Simulation summary

Si(100)-(2×1) with every dimer capped by one OH and one H, the OH groups aligned on one side of the row, C atom (bonded to 2 H, C and Ga; one of 3 alike) of intact adsorbed GaEt3, coverage = 0.85/nm2 | HSE06 ΔSCF on r2SCAN+rVV10 geometries (remark: not checked against measurements) | core-level C 1s binding-energy shift (relative to C bonded to 2 H, C and Ga in gaseous GaEt3): -1.92 eV